Formula & Symmetry & Case & experimental value & Theory & Remark & Formation energy per atom [eV atom⁻¹] \\
\hline
NiFe$_{4}$ & #139 & - & - & PET-OMat-S (machine-learned potential) & - & 0.03 \\
FeOCl-type titanium nitride iodide & - & - & - & PET-MAD-S 1.6+D3(BJ) (machine-learned potential) & - & -1.52 \\
GeSiO4 & Pmmm & - & - & PBE+D3 & - & -2.07 \\
GeSb2Se2Te2 & R3m & sheet, 1 layer & - & LAK & doubtful: it includes the strain energy of another functional's geometry & -0.01 \\
HfGeSi$_{2}$N$_{4}$O$_{2}$ & #1 & - & - & MACE-MPA-0 (machine-learned potential) & - & -1.51 \\
ordered Sn$_{0.5}$Si$_{0.5}$ & #51 & - & - & PBE & - & 0.16 \\
Hf$_{3}$CN$_{2}$ & #12 & - & - & PBE & - & -1.56 \\
tetragonal hafnium oxide & - & - & HfO2 (phase not stated): formation enthalpy = -271.5 kcal/mol, or -3.924 eV/atom (298 K) & LDA & doubtful: it includes the strain energy of another functional's geometry & -3.96 \\